Crystal; Space group; Method; Result
Mo4Fe2N; Fd-3m; r2SCAN; "magnetization 0.55 T; P(EF) -36 %"
Al2MoO4(TeO3)2; #62; r2SCAN; "energy above hull (E_hull) 0.0 meV/atom; cohesive energy 5.16 eV/atom; crystallographic density Dx 4.87 g cm⁻³; heat of formation with spin-orbit effects included -2.097 eV/atom"
Hf2ZrInB; #123; r2SCAN; "unscreened Drude plasma energy 3.58 eV; position of the lowest plasmon resonance 0.74 eV; spectral width of the transmission window above the plasmon 0.04 eV; solar absorptance of an opaque sample 53 %; VLT (10 nm film) 21 %; hyperbolic window width 0.00 eV"
Hf5TaRu6; #71; r2SCAN; "shear elastic modulus 104 GPa; tensile modulus 268 GPa; Poisson's ratio 0.30; crystallographic density Dx 14 g cm⁻³; B 218 GPa; universal anisotropy index (5G_V/GR + KV/KR − 6) 0.20"
P2Se3; #14; r²SCAN+rVV10 shifted to the HSE06 gap; "index of refraction along b at a wavelength of 589 nm 2.85; refractive index at 589 nm for light polarized along a 3.04; index of refraction at 589 nm for light polarized perpendicular to the ab-plane 3.36"
YRuIn4; Pmma; r2SCAN; "Y-site Vzz -6.36 ×10²¹ V/m²; yttrium electric field gradient (EFG) asymmetry parameter 0.93; Ru-site Vzz -0.79 ×10²¹ V/m²; ruthenium electric field gradient (EFG) asymmetry parameter 0.82; Ru quadrupolar coupling constant CQ (absolute value) 8.80 MHz; highest nuclear quadrupole resonance frequency of ruthenium 2.40 MHz"
ZnScInTe3; #63; r²SCAN+rVV10; formation energy from the elements -0.8 eV/atom
La8CSe4S3; #166; r²SCAN+rVV10; "n(La 5d) per atom summed over filled states 2.0; n(La 4f) per atom summed over filled states 0.2; mean energy of the filled lanthanum 4f states measured from the Fermi level -2.46 eV; n(C 2p) per atom summed over filled states 3.1; mean energy of the filled carbon 2p states measured from the Fermi level -1.77 eV; n(Se 4p) per atom summed over filled states 4.5"
Mg(HSO4)2; #14; GW (G0W0@r²SCAN); calculated VBM–CBM gap 10.0 eV
PbLuCuSe3; #63; r²SCAN shifted to the HSE06 gap; "refractive index at 589 nm for light polarized along a 3.72; index of refraction along b at a wavelength of 589 nm 3.49; refractive index at 589 nm for light polarized along c 3.50"
Fe5NiRh2; #139; r2SCAN; B0 198 GPa
FeGeOTe; #129; r2SCAN; DOS at the Fermi level (SOC included) 0.25 per eV per atom
Li5SbO5; #12; r²SCAN with spin–orbit coupling; "magnitude of the valence-band spin splitting 0.00 meV; spin-splitting parameter α of the valence band 0.00 eV Å; conduction-band spin splitting 0.00 meV; conduction band spin splitting parameter αc 0.00 eV Å"
BaAg8Te6; R-3; r²SCAN+rVV10; "n(Te 5p) per atom summed over filled states 4.7; mean energy of the filled tellurium 5p states measured from the Fermi level -2.19 eV"
LiLaNp2O8; #65; r2SCAN; c-axis electron effective mass 2.2 mₑ
Na2Au3TlAs2; #166; r2SCAN; "L* (CIELAB colour) 73; CIE a* 7; b* (CIELAB color) -3; C*ab 7"
Zr6Pd5Pt; #2; r2SCAN; "Zr–Pd nearest-neighbor distance 2.72 Å; Zr–Pt nearest-neighbor distance 2.77 Å"
Mg2CrF6; P42/mnm; r²SCAN+U; "conduction-band density-of-states effective mass 7.7 mₑ; NC (300 K) 5.3e+20 cm^-3; spacing of the two lowest conduction bands in the spin channel of the CBM 0.00 eV; energy separation to the opposite-spin conduction band minimum 1.09 eV; density-of-states mass md* for holes 36 mₑ; effective density of states in the valence band at room temperature 5.3e+21 cm^-3"
Hf2AsP; P63/mmc; r2SCAN; "plasma frequency 3.11 eV; Fermi velocity vF (rms) 5.51 ×10⁵ m/s; ρλ 30.5 ×10⁻¹⁶ Ω m²; minimum plasma frequency 2.43 eV; largest principal value of ωp 3.40 eV; electrical resistivity times electron mean free path (ρ·λ) for transport along the best axis 26.3 ×10⁻¹⁶ Ω m²"
HfRu2Zn; #123; r2SCAN; "Hf-site Vzz -0.54 ×10²¹ V/m²; hafnium electric field gradient (EFG) asymmetry parameter 0.00; Hf quadrupolar coupling constant CQ (absolute value) 44.0 MHz; highest nuclear quadrupole resonance frequency of hafnium 9.43 MHz; Ru-site Vzz -0.26 ×10²¹ V/m²; ruthenium electric field gradient (EFG) asymmetry parameter 0.00"
K3H2Cl; P-3m1; HSE06; "calculated smallest direct gap 4.95 eV; calculated band gap in the presence of spin-orbit coupling 4.85 eV"
Zr3Ti2In3; P63/mcm; r2SCAN; "shear elastic modulus 56.6 GPa; tensile modulus 144 GPa; Poisson's ratio 0.27; crystallographic density Dx 6.94 g cm⁻³; B 104 GPa; universal anisotropy index (5G_V/GR + KV/KR − 6) 0.21"
C15 CaPt2; Fd-3m; r2SCAN; "n(Pt 5d) per atom summed over filled states 9.2; mean energy of the filled platinum 5d states measured from the Fermi level -3.43 eV"
Rb2TcCl5F; #107; r²SCAN+rVV10; "average Bader charge of Rb 0.88 e; average Bader charge of Tc 1.84 e; average Bader charge of Cl -0.59 e; average Bader charge of F -0.68 e"
La6InGa; #123; r2SCAN; "plasma frequency 3.56 eV; Fermi velocity vF (rms) 3.45 ×10⁵ m/s; ρλ 14.7 ×10⁻¹⁶ Ω m²; minimum plasma frequency 3.56 eV; largest principal value of ωp 3.57 eV; electrical resistivity times electron mean free path (ρ·λ) for transport along the best axis 14.6 ×10⁻¹⁶ Ω m²"
CmHP4O12; #2; r2SCAN; "Cm 6d orbital occupancy per atom 1.1; mean energy of filled Cm 6d states referenced to the top of the valence band -4.20 eV; Cm 5f orbital occupancy per atom 7.1; mean energy of filled Cm 5f states referenced to the top of the valence band -0.44 eV; n(H 1s) per atom summed over filled states 0.3; barycentre of the filled part of the H 1s band referenced to the valence band edge Ev -8.35 eV"
Ca4YS5; #139; r2SCAN; "L* (CIELAB colour) 34; CIE a* -2; b* (CIELAB color) -11; C*ab 11"
Sr4NiGa3; Pmm2; r2SCAN; "average Bader charge of Sr 1.26 e; average Bader charge of Ni -1.27 e; average Bader charge of Ga -1.26 e"
Gd(SH)2Br; #11; r²SCAN+rVV10; "CB effective mass mn* within the layers 0.64 mₑ; conduction-band density-of-states effective mass 0.54 mₑ; NC (300 K) 9.8e+18 cm^-3; spacing of the two lowest conduction bands in the spin channel of the CBM 0.77 eV; energy separation to the opposite-spin conduction band minimum 0.27 eV; hole effective mass mp* 1.3 mₑ"
HoIrIn; P-62m; r2SCAN; "L* (CIELAB colour) 74; CIE a* 5; b* (CIELAB color) -3; C*ab 6"
Hf7Sb2As2; #44; r2SCAN; avg. Im ε_inter for λ from 800 to 2500 nm 30
Rb5AgO2(CO3); Pmm2; r²SCAN+rVV10; "energy above hull (E_hull) 57 meV/atom; cohesive energy 3.88 eV/atom; crystallographic density Dx 3.63 g cm⁻³"